Calculated properties

## aluminum nitride (AlN), aluminum vacancy neighboring silicon on the aluminum site, charge -1, spin 1/2, about C1 symmetry, nucleus: N with 4 Al at 1.88 to 1.90 Å, 2.9 Å from the atom with the most spin
r2SCAN on HSE06 geometries results
quadrupole coupling eQVzz/h of ¹⁴N: -0.06 MHz
net spin on the atom (in its Voronoi cell): 0.033 electrons